DFT results

We ran DFT (LDA) on K2CuAuC4 in P4/mmm and found that its G_Hill is 21.33 GPa, its E_VRH is 56.05 GPa, its C11 is 39.48 GPa, its C12 is 26.97 GPa and its C13 is 4.18 GPa.
We ran PET-OMAD-S (machine-learned potential) on Mg2LuWO6 in C2/m and found that its G_Hill is 51.90 GPa, its E_VRH is 137.4 GPa, its Voigt-Reuss-Hill Poisson ratio ν_VRH is 0.324, its polycrystalline P-wave velocity is 5.323 km s⁻¹, its polycrystalline transverse sound velocity is 2.718 km s⁻¹ and its Debye temperature from elastic constants is 397.1 K.
We ran SevenNet-l3i5 (machine-learned potential) on MgInSnBi in P4mm and found that its G_Hill is 3.97 GPa, its E_VRH is 11.55 GPa, its C11 is 48.54 GPa, its C12 is 42.09 GPa, its C13 is 39.82 GPa and its C33 is 44.53 GPa.
When Zn3Hg5Se4Te4 in P3m1 (Cm configuration, 50% heteroatomic pairs) is calculated with Stillinger-Weber (force field), the G_Hill is 20.04 GPa, the E_VRH is 53.42 GPa, the energy measured from that of the Cm ordering with an unlike-pair fraction of 58% is -11.06 meV atom⁻¹, the Voigt-Reuss-Hill Poisson ratio ν_VRH is 0.333, the polycrystalline P-wave velocity is 3.314 km s⁻¹ and the polycrystalline transverse sound velocity is 1.658 km s⁻¹.
We ran MACE-MPA-0 (machine-learned potential) on PdPtCoTe6 in P312 and found that its G_Hill is 20.01 GPa, its E_VRH is 52.83 GPa, its C11 is 115.2 GPa, its C12 is 51.47 GPa, its C13 is 30.89 GPa and its C33 is 44.86 GPa.
When Nb3MoRu2 in P4/mmm is calculated with DFT-PBEsol, the G_Hill is 78.10 GPa, the E_VRH is 212.0 GPa, the C11 is 339.3 GPa, the C12 is 221.2 GPa, the C13 is 181.7 GPa and the C33 is 383.7 GPa.
When C4HP5 in P21/c is calculated with rVV10, the G_Hill is 5.44 GPa, the E_VRH is 14.05 GPa and the Voigt-Reuss-Hill Poisson ratio ν_VRH is 0.290.
When KLaTi2O6 in Fm-3m is calculated with DFT-PBEsol, the G_Hill is 113.3 GPa, the E_VRH is 284.2 GPa, the ΔE relative to Amm2 is 55.57 meV atom⁻¹, the Voigt-Reuss-Hill Poisson ratio ν_VRH is 0.255 and the polycrystalline P-wave velocity is 8.111 km s⁻¹.
When Ni8AgSn3 in P-6m2 is calculated with PET-OMat-S (machine-learned potential), the G_Hill is 32.03 GPa, the E_VRH is 89.70 GPa, the C11 is 223.3 GPa, the C12 is 170.5 GPa, the C13 is 69.30 GPa and the C33 is 286.6 GPa.
We ran PET-OMat-S (machine-learned potential) on LaMn12 in I4/mmm and found that its G_Hill is 54.90 GPa, its E_VRH is 140.6 GPa, its C11 is 188.4 GPa, its C12 is 53.59 GPa, its C13 is 70.45 GPa and its C33 is 196.1 GPa.
When FePt5Zn4 in P4/mmm is calculated with DFT-PBEsol, the G_Hill is 77.82 GPa, the E_VRH is 207.6 GPa, the C11 is 345.2 GPa, the C12 is 111.8 GPa, the C13 is 176.7 GPa and the C33 is 253.4 GPa.
We ran DFT-r2SCAN on KHgTlCl6 in P312 and found that its G_Hill is 4.76 GPa, its E_VRH is 13.07 GPa, its C11 is 34.25 GPa, its C12 is 22.27 GPa and its C13 is 11.93 GPa.